Computed values

* Zr4CN (space group #65), under biaxial strain of -2% in the (010) plane: TPSS computed E_gap 0.0 eV
* NbMoSeTe3 (space group #156), under biaxial strain of +3% in the (0001) plane: rVV10 spin polarization near E_F -35.23 %, maximum spin magnetic moment on a single atom 0.413 μB, E_strained − E_unstrained 17.89 meV/atom, ⟨σ_∥⟩ (tension positive) 3.535 GPa
* In2Mg (space group I4/mcm): r²SCAN calculated density 5.635 g/cm³, average nearest-neighbor distance 3.030 Å, a-axis lattice constant 7.151 Å, c-axis lattice parameter 5.854 Å, Mg-site bond length averaged over the 2 nearest neighbours 2.927 Å
* ordered Au2Te0.5Se2.5 (space group #87): HSE06 average DOS within approximately ±0.2 eV of the Fermi level 0.350 states/eV per atom